{"compound": "La3Ga6SiGe5", "space_group": "R3", "method": "r²SCAN+D3(BJ)+SOC", "near-Fermi-level density of states (DOS, window half-width ≈ 0.4 eV) [states/eV per atom]": 0.320}
{"compound": "potassium tetrafluoropalladate(II)", "space_group": "C2/m", "system": "(110) surface plane, 15.0 Å thick layer", "method": "DFT (LDA)", "surface energy [J/m²]": 0.45}
{"compound": "MgAc2NiO6", "space_group": "Fm-3m", "system": "substitutional N impurity at the O site (NO), substituted fraction x = 1/24", "method": "HLE17", "net spin magnetisation per cell [Bohr magnetons]": 1.098, "largest local magnetic moment (spin contribution) [Bohr magnetons]": 0.793}
{"compound": "BaTiS4", "space_group": "C2/c", "method": "r²SCAN+D3(BJ)", "remark": "doubtful", "CBM effective mass [m0]": 2.53}
{"compound": "Pd5Cu5B2", "space_group": "F-43m", "method": "DFT-HSE06", "remark": "doubtful: it includes the strain energy of another functional's geometry", "formation energy per atom [eV per atom]": -0.24}
{"compound": "CaAuIn (100) surface", "space_group": "Pnma", "system": "14.6 Å thick layer", "method": "r²SCAN+D4", "workfunction [eV]": 2.81}
{"compound": "BeAs2", "space_group": "C2/c", "system": "Sb substituting for As (site 2 of 5), 1 in 16", "method": "DFT-r2SCAN", "cell length a [angstrom]": 10.78, "lattice constant b [angstrom]": 10.79, "unit cell dimension c [angstrom]": 8.409, "⟨d_NN⟩ (dopant site, 4-fold coordination) [angstrom]": 2.498, "lattice volume change on a per-atom basis [%]": 2.253}
{"compound": "Ti2Rh", "space_group": "I4/mmm", "system": "Au substituting for Ti, 1 in 18", "method": "DFT-PBEsol", "substitution energy [eV]": 0.90}